Calculated properties

## porous organosilicate glass (SiCOH) with two methyl groups to three Si (modelled as Si27C18O45H54), one H2O molecule, at one cell's bottleneck, centred 1.65 Å from the nearest atom of the undisturbed glass, closest contact H to H 2.36 Å, at the transition state
r2SCAN+rVV10 results
remark: the glass is a bond-switching model; a lower path may be missing
q_Bader(molecule): -0.01 e
longest intramolecular bond length: 0.968 Å
displacement of the most displaced atom of the amorphous host: 1.08 Å
glass-network distortion energy ΔE_dist: 0.09 eV

## low-density a-SiO2, one N2 molecule, transition-state structure in the ring of 8 Si and 8 O forming one cell's limiting constriction, whose centre lies 2.76 Å from the nearest atom of the undistorted network, shortest contact 2.84 Å from guest N to host O
r2SCAN+rVV10 results
remark: the glass is a bond-switching model; one of the path's saddles is unconfirmed, so the barrier may be too low; the top is approximate, as no saddle converged
q_Bader(molecule): -0.01 e
molecular bond distance d_mol: 1.112 Å
displacement of the most displaced atom of the amorphous host: 0.12 Å
glass-network distortion energy ΔE_dist: 0.03 eV

## OSG network (SiCOH) of composition Si32C16O48H32 whose bridging units are 25% CH2, one triplet O2 molecule, lowest-energy interstitial site of one cell, centre 2.69 Å from the nearest pristine host atom, shortest contact with the host O···H 2.76 Å, static configuration
r2SCAN+rVV10 results
remark: the glass is a bond-switching model; the search can miss sites where the gas takes an electron or reacts
q_Bader(molecule): -0.02 e
fraction of the gas-phase spin moment remaining localized on the molecule: 0.99
molecular bond distance d_mol: 1.224 Å
displacement of the most displaced atom of the amorphous host: 0.06 Å
glass-network distortion energy ΔE_dist: 0.00 eV

## H-containing amorphous SiOCN (11 at.% H, simulated as Si40O40N18C10H14), one CH4 molecule, static geometry at the minimum-energy site of one simulation cell, centre 2.79 Å from the closest atom of the guest-free glass, closest contact H···H = 2.25 Å
r2SCAN+rVV10 results
remark: the glass is a bond-switching model
q_Bader(molecule): 0.00 e
longest intramolecular bond length: 1.095 Å
displacement of the most displaced atom of the amorphous host: 0.07 Å
glass-network distortion energy ΔE_dist: 0.00 eV

## a-SiCN:H (21 at.% H, Si46N32C26H28), one CO molecule, saddle-point configuration, bottleneck ring of one model cell (11 Si, 7 C, 4 N), center-to-nearest-atom distance 1.87 Å in the undisturbed glass, minimum contact distance 2.07 Å (O···H)
r2SCAN+rVV10 results
remark: the glass is a bond-switching model; for the intact gas, which may also react with the glass
q_Bader(molecule): -0.07 e
molecular bond distance d_mol: 1.141 Å
displacement of the most displaced atom of the amorphous host: 0.59 Å
glass-network distortion energy ΔE_dist: 0.30 eV